Calculated properties

SnV2O7 (tin vanadium oxide) [Pa-3] by DFT-HSE06 -> calculated direct gap E_g^dir 4.28 eV
Li2Cu2SiTe3Se [Cm] by DFT-HSE06 -> calculated direct gap E_g^dir 0.49 eV
Tl2Ta4O11 (thallium tantalum oxide) [R-3c] by DFT-HSE06 -> calculated direct gap E_g^dir 3.39 eV, calculated E_g (with SOC) 3.13 eV, ρ 10.11 g/cm³, E_hull (compound itself excluded from the hull) 26 meV atom⁻¹
Li2Sn3O7 [C2] by DFT-HSE06 -> calculated direct gap E_g^dir 3.53 eV
LiSrCdAsS [P-3m1] by DFT-HSE06 -> calculated direct gap E_g^dir 1.88 eV
BaZr2IrTe6 (barium zirconium iridium telluride) [C2/m] by DFT-r2SCAN -> calculated direct gap E_g^dir 0.65 eV
BAs [P42/mnm] by DFT-HSE06 -> calculated direct gap E_g^dir 1.83 eV, calculated E_g (with SOC) 1.26 eV; vs measured: BAs (F-43m): smallest direct gap = 4.12 eV (298 K, ellipsometry); BAs (zincblende, F-43m): band gap = 1.82 eV
Nd3AsSe3 [I4132] by DFT-HSE06 (remark: 4f levels left out) -> calculated direct gap E_g^dir 1.01 eV, calculated E_g (with SOC) 0.87 eV